Simulation summary

According to r²SCAN on r²SCAN+rVV10 geometries, an N atom (in C8H24N4Ta; bonded to 2 C and Ta) of the adsorbed product of the step Ta(NMe2)5 → Ta(NMe2)4* + NMe2* on clean anatase TiO2(101) (coverage = 0.86/nm2) (remark: the product may have lower forms) has a Bader charge of N (ground state) of -1.25 e, a Bader charge of N (with the core hole, counting its charge) of -1.19 e and an adsorbate's gain of Bader electrons with the core hole (which overstates the charge transfer) of 0.34.
At the r²SCAN on r²SCAN+rVV10 geometries level, an N atom (in C11H24N3Zr; bonded to H, 2 C and Zr) of reacted ZrCp(NMe2)3 (turned into C11H24N3Zr (with H from the slab, on O)) on β-Si3N4 (0001) with surface densities of 6.0 nm⁻² for OH and 6.0 nm⁻² for NH (coverage = 0.67/nm2) (remark: the surface is metastable, as it has a lower form; other products may be lower) shows a Bader charge of N (ground state) of -1.20 e, a Bader charge of N (with the core hole, counting its charge) of -1.21 e and an adsorbate's gain of Bader electrons with the core hole (which overstates the charge transfer) of 0.08.
At the r²SCAN on r²SCAN+rVV10 geometries level, an N atom (bonded to 2 C and Hf, and to Ta of the surface; N-C 1.47 to 1.49 Å, N-Hf 2.28 Å, N-surface Ta 2.32 Å; one of 2 alike) of intact adsorbed Hf(NEtMe)4 on clean, distorted cubic TaN(100) surface (coverage = 0.65/nm2) (remark: the thin slab distorts; the surface is metastable, as it has a lower form) shows a Bader charge of N (ground state) of -1.28 e and a range of the initial-state N 1s shifts over the like atoms (highest less lowest) of 0.08 eV.
According to r²SCAN on r²SCAN+rVV10 geometries, an N atom (bonded to 2 C and Zr; one of 3 alike) of intact adsorbed Zr(NMe2)4 on α-cristobalite SiO2(101) at a surface fluorine coverage of 4.9 nm⁻² (coverage = 0.61/nm2) (remark: at best metastable, as a reacted form is lower) has a Bader charge of N (ground state) of -1.29 e, a Bader charge of N (with the core hole, counting its charge) of -1.20 e, an adsorbate's gain of Bader electrons with the core hole (which overstates the charge transfer) of 0.07 and a range of the initial-state N 1s shifts over the like atoms (highest less lowest) of 0.32 eV.
According to r²SCAN, N bound to the Ta vacancy in TaSi2 (P6_222, hexagonal) (N adjacent to 4 Si) has a Bader charge of N of -2.33 e and a Bader volume of N of 12.9 Å³.
At the r²SCAN level, the complex formed by a Ge-for-Ga substitution and a Li-for-Ga substitution (Ge(Ga)–Li(Ga)) in wurtzite GaN (P6_3mc, hexagonal) (charge state -1) shows a Bader charge of N (one atom 1.2 Å from the defect's centre) of -1.64 e, a Bader charge of N (one atom 2.1 Å from the defect's centre) of -1.61 e, a Bader charge of N (mean over 2 atoms 2.6 Å from the defect's centre) of -1.65 e, a Bader charge of Ga (mean over 4 atoms 2.7 Å from the defect's centre) of 1.61 e, a Bader charge of N (mean over 2 atoms 3.1 Å from the defect's centre) of -1.61 e and a Bader charge of N (one atom 3.4 Å from the defect's centre) of -1.65 e.
At the r²SCAN on r²SCAN+rVV10 geometries level, an N atom (in C8H21N2Si; bonded to 2 C and Si, and to Cu of the surface) of reacted SiH2(NEt2)2 (split into C8H21N2Si (on Cu and O) and H (on Cu)) on clean Cu2O(111) (coverage = 0.81/nm2) (remark: another termination may be more stable; the surface is metastable, as it has a lower form; includes a rearrangement of the slab; other products may be lower) shows a Bader charge of N (ground state) of -1.43 e, a Bader charge of N (with the core hole, counting its charge) of -1.30 e and an adsorbate's gain of Bader electrons with the core hole (which overstates the charge transfer) of 0.30.
At the r²SCAN (VASP) level, N on C's site at the intrinsic stacking fault on (111) in C (Fd-3m) (charge +1) shows a Bader charge of N (on the site nearest the fault plane) of -0.9 e, a shortest N-C distance (on the site nearest the fault plane) of 1.559 Å, a displacement of N off its site (on the site nearest the fault plane) of 0.00 Å, a Bader charge of N (far from the fault) of -0.9 e, a shortest N-C distance (far from the fault) of 1.558 Å and a displacement of N off its site (far from the fault) of 0.00 Å.
According to r²SCAN on r²SCAN+rVV10 geometries, an N atom (bonded to H and 2 Si, and to Si of the surface) of intact adsorbed SiMe3(NHSiMe3) on NiSi(010) (clean surface, Pnma indexing, b = shortest axis) (coverage = 0.44/nm2) (remark: the thin slab distorts; the surface is metastable, as it has a lower form; at best metastable, as a reacted form is lower) has a Bader charge of N (ground state) of -1.97 e, a Bader charge of N (with the core hole, counting its charge) of -1.65 e and an adsorbate's gain of Bader electrons with the core hole (which overstates the charge transfer) of 0.37.
According to r²SCAN, an N atom (bonded to 6 Ti at 2.09 to 2.13 Å; 3.5 Å from the defect's centre; 2.1 Å into the electrode from the electrode's outer plane against the amorphous HfO2) at interstitial H (3.2 Å into the electrode from the electrode's outer plane against the amorphous HfO2) in a stack of amorphous layers of HfO2 and SiO2 between TiN(001) contacts with 1.7 × 10¹⁴ cm⁻² of additional oxygen (remark: one small model of the interface; the stack has a lower, rebuilt form) has a Bader charge of N (ground state) of -1.82 e.
At the r²SCAN on r²SCAN+rVV10 geometries level, a surface N atom (bonded to 5 Ti, and to Hf of the adsorbate; 0.2 Å above the adsorbate-free surface's top heavy atom) beside intact adsorbed Hf(NEtMe)4 on bare TiN(100) (coverage 0.56 per nm²) shows a Bader charge of N (ground state) of -1.88 e and a Bader charge of N (with the core hole, counting its charge) of -1.55 e.
At the r²SCAN on r²SCAN+rVV10 geometries level, an N atom (in C2H6N; bonded to 2 C, and to 2 Au of the surface) of the adsorbed product of the step SiMe3(NMe2) → SiMe3* + NMe2* on clean (111) surface of gold (coverage = 0.86/nm2) (remark: the real surface's full reconstruction is left out; the product may have lower forms) shows a Bader charge of N (ground state) of -1.01 e, a Bader charge of N (with the core hole, counting its charge) of -1.09 e and an adsorbate's gain of Bader electrons with the core hole (which overstates the charge transfer) of 0.74.